## Li2Mg(CO3)2 (R-3)
HSE06 results
theoretical energy gap: 6.65 eV

## cubic Ba₂LuSbO₆ (Fm3̄m, cubic)
r²SCANh results
theoretical energy gap: 5.43 eV

## hexagonal NiMoN₂ (P6₃/mmc, hexagonal)
r2SCAN results
theoretical energy gap: 0.00 eV

## Lu3GaO6 (Cmc21)
HSE06 results
theoretical energy gap: 5.12 eV

## orthorhombic KOH·2H₂O (Pmm2, orthorhombic)
HSE06 results
theoretical energy gap: 6.21 eV

## Ba2FeWO6 (Fm-3m)
HSE06 results
theoretical energy gap: 1.99 eV

## monoclinic LiAg₃Ti₂O₆ (C2/m, monoclinic)
DD-r²SCANH with spin-orbit coupling results
theoretical energy gap: 2.89 eV

## tetragonal LaOs₂Si₂B (P4/mmm, tetragonal)
r2SCAN results
theoretical energy gap: 0.00 eV

## monoclinic Na₂CoFe₂O₅ (P2₁, monoclinic)
r2SCAN results
theoretical energy gap: 0.95 eV

## trigonal CdThBr₆ (P3̄1c, trigonal)
HSE06 results
theoretical energy gap: 4.69 eV

## monoclinic CoOsSb₄ (C2/m, monoclinic)
r2SCAN results
theoretical energy gap: 0.00 eV

## LuSeI (Pmmn)
HSE06 results
theoretical energy gap: 3.11 eV